{"compound": "AgCuMn2As2", "space_group": "P-4m2", "system": "on the lattice of AgCuMn2P2", "method": "GGA-PBEsol", "net magnetic moment [μB/atom]": 0.00}
{"compound": "W2RbO6", "space_group": "Fm-3m", "system": "-1.5% biaxial strain in the (001) plane", "method": "SevenNet-l3i5 (machine-learned potential)", "energy relative to the unstrained cell [meV/atom]": 10.16, "mean in-plane stress, positive in tension [GPa]": -8.223}